Computed values

We ran DFT (r2SCAN) on cubic Ti₆SnSb (space group Pm3̄, #200) and found that its Sb 5s PDOS per atom integrated over occupied states is 1.5, its occupied Sb 5s band center relative to the Fermi level is -10.70 eV, its Sb 5p PDOS per atom integrated over occupied states is 3.8 and its occupied Sb 5p band center relative to the Fermi level is -4.10 eV.